Computed values

- orthorhombic Y2AlN3 [Immm, orthorhombic], (010) biaxial strain, ε_∥ = +2.4%, ε_⊥ = 0: r2SCAN+D3(BJ)-ATM lowest optical phonon at the zone centre (negative if imaginary) -291.3 cm⁻¹, mean electronic relative permittivity 7.681, long-wavelength refractive index (mean over directions) 2.771
- monoclinic Cd2Ge2P3As [C2, monoclinic]: LDA calculated band gap 0.34 eV
- Ir6SiGe [I-42m], +0.75% uniaxial strain along [001]: r2SCAN-L calculated band gap 0.00 eV
- rhombohedral HgZn4STe4 [R3m, rhombohedral], +1% uniaxial strain parallel to [1-100]: PET-MAD-S 1.6 (machine-learned potential) (remark: without LO-TO splitting) highest zone-center phonon 295 cm-1
- monoclinic Ta3VC2Si2 [Pm, monoclinic]: SevenNet-l3i5 (machine-learned potential) shear modulus (Hill average) 70.52 GPa, Young's modulus (Hill average) 186.5 GPa, Poisson's ratio (Hill average) 0.322, longitudinal speed of sound in a polycrystal 5.071 km/s, transverse speed of sound in a polycrystal 2.597 km/s, elastic Debye temperature 364.8 K
- orthorhombic Cs3Au2Br [Immm, orthorhombic]: vdW-DF3-opt2 formation energy -0.87 eV/atom
- gamma-InSe [R3m, rhombohedral], +1.5% uniaxial strain parallel to [1-100]: r2SCAN+D3(BJ) volume 29.8 Å³/atom
- trigonal HfPtS2Se2 [P3m1, trigonal]: QSGW calculated band gap 1.26 eV